DFT results

tetragonal MgTe3 [P-421m, tetragonal]
functional: DFT-r2SCAN
CBM effective mass: 0.19 m_e

ZrTiN2 [P4/mmm]
functional: DFT-PBE
remark: without LO-TO splitting
highest phonon wavenumber at q = 0 (without LO–TO splitting): 552 cm^-1

K2TaNbO6 [P4/mmm]
functional: DFT-PBE
volume: 13.0 A^3/atom

monoclinic MoSSe [Cm, monoclinic], +1% biaxial strain in the (100) plane
functional: PBE+D3(BJ)
a-axis lattice constant: 25.41 Å
b-axis lattice constant: 3.244 Å
unit-cell edge length c: 5.614 Å
crystal density: 6.090 g cm⁻³
mean nearest-neighbour (NN) spacing: 2.447 Å
shortest S nearest-neighbour distance: 2.398 Å

tetragonal Sn3GeO8 [I-42m, tetragonal]
functional: rigid-ion Morse (force field)
volume: 11.2 A^3/atom

monoclinic Sr2RuNbO6 [C2/m, monoclinic], +1% uniaxial strain along [010]
functional: DFT-PBEsol
longest Nb bond length in the first coordination shell: 1.979 Å
average strain perpendicular to the loading direction: -0.305 %

trigonal WSiC2 [P3m1, trigonal]
functional: PET-OMat-S (machine-learned potential)
lowest zone-centre optic mode frequency (negative when imaginary): 46.91 cm^-1

orthorhombic Al2NAs [Pmn21, orthorhombic]
functional: MACE-MPA-0 (machine-learned potential)
remark: doubtful: it relaxed to a cell whose proportions differ from the given one's by over 8%
formation energy from the elements: -0.75 eV/atom